DFT results

formula	theory	remark	thermochemical threshold E_th(0 K) [eV]
dissociative electron attachment to gas-phase AlOCl2 yielding Cl⁻ and AlOCl	ωB97M-V//ωB97X-D3(BJ)	not checked against measurements	-0.27
the gas-phase dissociative electron attachment e⁻ + TaOBr2 → TaBr2 + O⁻	r2SCAN-D4//ωB97X-D3(BJ)	not checked against measurements; a ground state's spin is unsure	6.77